Calculated properties

## reaction Ru(acac)2(CO)2* → Ru(CH3C(O)CHC(CH2)O)(acac)(CO)2* + H* on Ru(10-15) precovered with 8.9 H per nm², 1.69 nm² cell, acac: acetylacetonate
RPBE//rev-vdW-DF2 results
remark: it binds differently on the clean surface
energy of the transition state less that on the clean surface, both relative to the gas: 1.59 eV